DFT results

compound; case; method; remark; molecular adsorption energy (negative if bound) [eV]
clean Ru(0001) surface; "H2 adsorbed on a full inhibitor layer of HCOOH (bound by HCOOH → CHO2* + ½ H2; 7.6 per nm²), 1.57 nm² cell"; optB88-vdW//r²SCAN+rVV10; r2SCAN+rVV10 missed its lab check on layers' densities and losses; -0.18
amorphous SiO2 with 4.1 OH per nm²; "bis(cyclopentadienyl)ruthenium adsorbed on a full inhibitor layer of trimethoxy(propyl)silane (bound by Si(nPr)(OMe)3 + H* → SiC5H13O2* + CH4O; 2.8 per nm²), less one molecule per cell,, 1.45 nm² cell"; r²SCAN+rVV10; "not checked against measurements; one patch of a glass that a learned potential made; the slab has a lower form"; -0.73